With HSE06, we obtain for B2GaSTi4 [P-6m2] a formation energy per atom of -0.87 eV/atom.
Calculations on AlAs6In5 [P3m1] with r2SCAN+SOC yield a formation energy per atom of -0.41 eV/atom.
With PET-OMAD-S (machine-learned potential), we obtain for AlAs4BGaIn [I-4] a formation energy per atom of -0.14 eV/atom.
With r²SCAN, we obtain for Au2GeLaZn [I-4m2] a formation energy per atom of -0.62 eV/atom.
Calculations on Cd3Se4Zn [P-43m] with r²SCAN yield a formation energy per atom of -0.77 eV/atom.
With r²SCAN, we obtain for S3SeSi4Zr4 [I4mm] a formation energy per atom of -1.31 eV/atom.
Calculations on Ba2SrCaS4 [P2/m] with HSE06 (remark: doubtful: it includes the strain energy of another functional's geometry) yield a formation energy per atom of -2.26 eV/atom.
Calculations on AlF6Li2Na [R-3] with r2SCAN+rVV10 yield a formation energy per atom of -3.47 eV/atom.
Calculations on B2Ga4PSb5 [P3m1] with r²SCAN yield a formation energy per atom of 0.05 eV/atom.
With GGA-PBEsol, we obtain for PPtSr [P-6m2] a formation energy per atom of -1.12 eV/atom.
Calculations on NaMgSb [P4/nmm] with HSE06 yield a formation energy per atom of -0.61 eV/atom.
With GGA-PBEsol, we obtain for HfMgB4 [P6/mmm] (1 + 1 superlattice) a formation energy per atom of -0.57 eV/atom.
With r2SCAN+rVV10, we obtain for GeMo2Si3 [Amm2] a formation energy per atom of -0.38 eV/atom.
With r2SCAN+SOC, we obtain for La4Sc [R-3m] (remark: doubtful: it includes the strain energy of another functional's geometry) a formation energy per atom of 0.05 eV/atom.
Calculations on Mg3O4Zn [Imm2] with optPBE-vdW yield a formation energy per atom of -2.60 eV/atom.
Calculations on Au3Se4Ta [P-43m] with HSE06 yield a formation energy per atom of -0.42 eV/atom.
Calculations on Ge2MgO5 [Cmcm] with optB88-vdW (remark: doubtful: it includes the strain energy of another functional's geometry) yield a formation energy per atom of -2.09 eV/atom.
With rSCAN, we obtain for Pb2S2SnTe [P-3m1] (remark: doubtful: it includes the strain energy of another functional's geometry) a formation energy per atom of -0.49 eV/atom.
With HSE06, we obtain for C2SiTi [P3m1] a formation energy per atom of -0.20 eV/atom.
Calculations on As2BaCu2La [P-3m1] with GGA-PBEsol yield a formation energy per atom of -0.86 eV/atom.
With HSE06, we obtain for CrB-type YGe [Cmcm] (remark: doubtful: it includes the strain energy of another functional's geometry) a formation energy per atom of -1.00 eV/atom.
Calculations on Zr4GaC2S [P-6m2] with SevenNet-0 (machine-learned potential) yield a formation energy per atom of -1.05 eV/atom.
Calculations on AlSc2Zn3 [Cm] with SG4 yield a formation energy per atom of -0.40 eV/atom.
With WC, we obtain for Lu2MgO6Si [I4/m] (remark: doubtful: it includes the strain energy of another functional's geometry) a formation energy per atom of -3.21 eV/atom.
With r²SCAN, we obtain for GeO8Zr3 [I-42m] a formation energy per atom of -3.27 eV/atom.
Calculations on AuIn4Sb5 [Imm2] with optB88-vdW (remark: doubtful: it includes the strain energy of another functional's geometry) yield a formation energy per atom of 0.00 eV/atom.
Calculations on ZrTiW2Si2 [P4mm] with GGA-PBEsol yield a formation energy per atom of -0.52 eV/atom.
Calculations on YZrPSe [R3m] with LDA yield a formation energy per atom of -1.66 eV/atom.
Calculations on Ge2V [I4/mmm] with rev-vdW-DF2 yield a formation energy per atom of -0.13 eV/atom.
With HSE06+D3(BJ), we obtain for GaInS2 [R3m] a formation energy per atom of -0.75 eV/atom.
With RPA@r2SCAN, we obtain for AgGeP [R3m] a formation energy per atom of 0.04 eV/atom.
With RPA@r2SCAN, we obtain for Hf2N [P-3m1] a formation energy per atom of -1.25 eV/atom.